Calculated properties

Compound  Space group  Case  Method  Remark  Result
H4MgPt  Immm  -  r²SCAN  -  enthalpy of formation -0.30 eV atom⁻¹
CuNb2OS5  P1  +1.5% uniaxial strain parallel to [010]  r²SCAN  without LO-TO splitting  maximum zone-center phonon frequency (no LO-TO splitting) 666 cm-1
Ba3CuN2O  P4/mmm  -  r²SCAN  -  average volume per atom 21.3 Å^3/atom
Li3Tl  Fm-3m  +1% biaxial strain in the (111) plane, other dimensions held  MS1  -  density of states within about 0.2 eV of the Fermi energy 0.374 states/eV per atom; avg. Fermi velocity vF 8.823 10⁵ m/s; ΔE vs. the undeformed cell 0.332 meV per atom; average in-plane stress (tensile positive) 0.801 GPa